PBEsol run on In4NAs2P (space group R3m, no. 160) finished: ΘD (elastic) = 246.0 K
PBEsol run on strontium tin telluride SrSn2Te3 (space group P-3m1, no. 164) finished: ΘD (elastic) = 212.4 K
PBEsol run on SrCdH2O2F2 (space group Pm) finished: ΘD (elastic) = 315.1 K
LDA run on calcium magnesium telluride CaMg3Te4 (space group Pm-3m, no. 221) finished: ΘD (elastic) = 282.8 K
PBEsol run on LaGa6AlN8 (space group P-42m) finished: ΘD (elastic) = 467.2 K
PBEsol run on ZrZn3 intermetallic (space group Pm-3m, no. 221) finished: ΘD (elastic) = 347.7 K
PBEsol run on Cs3RbSe2 (space group P-4m2) finished: ΘD (elastic) = 112.2 K
HISS run on MgNi2Ga (space group P4/mmm) (remark: doubtful: it relaxed to a cell whose proportions differ from the given one's by over 8%) finished: ΘD (elastic) = 385.7 K
PBEsol run on LiMgN3O6 (space group R3m) finished: ΘD (elastic) = 361.2 K
PBEsol run on Ba2SrSc (space group F-43m) finished: ΘD (elastic) = 151.2 K
PBEsol run on HfTeF2 (space group R3m, no. 160) finished: ΘD (elastic) = 302.8 K
PBEsol run on cadmium mercury zinc sulfide Cd2HgZnS4 (space group P3m1, no. 156) finished: ΘD (elastic) = 219.6 K
PBEsol run on rubidium gallium telluride RbGaTe2 (space group I4/mcm, no. 140) finished: ΘD (elastic) = 152.2 K
PBEsol run on Mg2YSbO6 (space group R-3) finished: ΘD (elastic) = 586.8 K
PBEsol run on TiB3N4 (space group Pm, no. 6) finished: ΘD (elastic) = 1131 K
PBEsol run on lithium gallium oxide Li5GaO4 (space group P2/m, no. 10) finished: ΘD (elastic) = 702.5 K
HSE06 run on silver tin telluride AgSn2Te3 (space group Immm, no. 71) finished: ΘD (elastic) = 177.5 K
PBEsol run on Ca3MgPBiI2 (space group Pm, no. 6) finished: ΘD (elastic) = 212.9 K, directional harmonic mean hole mass ⟨1/mh*⟩⁻¹ = 0.386 m₀
PBEsol run on sodium strontium indium iodide NaSr2InI6 (space group R3, no. 146) finished: ΘD (elastic) = 94.19 K
LDA run on RbBaSbCl6 (space group P312) (remark: doubtful: it relaxed to a cell whose proportions differ from the given one's by over 8%) finished: ΘD (elastic) = 125.7 K
PBEsol run on Mg3Cd2HgTe6 (space group P3m1) finished: ΘD (elastic) = 159.6 K
vdW-DF2 run on thallium niobium oxide TlNbO4 (space group P2/c, no. 13) finished: ΘD (elastic) = 328.3 K
LDA run on zinc hafnium nitride ZnHfN2 (space group I-42d, no. 122) finished: ΘD (elastic) = 330.8 K
PBEsol run on SnSi6C2Ge5 (space group R3m, no. 160) finished: ΘD (elastic) = 455.1 K